We ran PBEsol on Mn$_3$HgSTe$_3$ [P3m1, #156] (at the lattice parameters of Mg$_3$HgSTe$_3$) and found that its mean distance to the nearest neighbour is 2.646 Å and its mean distance from the Mn site to its first shell of neighbours is 2.666 Å.
We ran PBEsol on a sheet of MoS2 and found that its mean distance to the nearest neighbour is 2.397 Å, its height between the outermost atoms is 3.453 Å, its lattice constant a is 3.130 Å, its lattice constant b is 5.655 Å and its mean distance from the S site to its 3 nearest neighbours is 2.422 Å.